DFT results

Calculations on the (100) surface plane of CaAg2SiSe4 in I222 (slab thickness = 10.6 Å) with HISS yield an ionization potential of 6.08 eV.
With PBEsol, we obtain for aluminum on the germanium site in orthorhombic MnGeN2 (1 out of 8) (remark: doubtful) a net spin moment of the cell of 0.046 μB and a largest spin moment on one atom of 3.563 μB.
With HSE06, we obtain for the (11-20) surface plane of La2Au6Al in P-3m1 (slab thickness = 12.5 Å) a computed band gap of 0.00 eV.
Calculations on the (010) surface plane of NiAgIn2 in Imm2 (slab thickness = 10.8 Å) with HSE06 (remark: doubtful: the cell's symmetry or starting geometry may have kept it from a lower structure) yield a density of states within about 0.2 eV of the Fermi level of 0.334 states/eV per atom.